First-principles data

Within optB88-vdW//rev-vdW-DF2, the reaction CH₃C(CH)CHC(CH₂)CH₃* + O* → CH₃C(C)CHC(CH₂)CH₃* + OH* on the Ru(0001) surface (remark: the same calculation in rev-vdW-DF2 missed its lab check) is found to have an activation energy relative to the separately adsorbed reactants of 1.43 eV.
Within RPBE//rev-vdW-DF2, the reaction Al(CH3)3* + MoOF4* → Al(CH3)3F* + MoOF3* on Mo(110) (remark: the barrier may be too low, as DFT didn't follow the whole path) is found to have an activation energy relative to the separately adsorbed reactants of 0.44 eV.
Within RPBE//rev-vdW-DF2, the reaction Rh(CH2CHCHCH2)(Cp)* + O* → Rh(CH2CHCCH2)(Cp)* + OH* on Rh(111) is found to have an activation energy relative to the separately adsorbed reactants of 1.78 eV.
the reaction Ir(MeCp)(chd)* + O* → Ir(cyclo[C(CH2)CHCHCHCH])(chd)* + OH* on Ir(211) (chd: 1,3-cyclohexadiene) was studied in optB88-vdW//rev-vdW-DF2 (remark: the same calculation in rev-vdW-DF2 missed its lab check), where its activation energy relative to the separately adsorbed reactants equals 2.23 eV.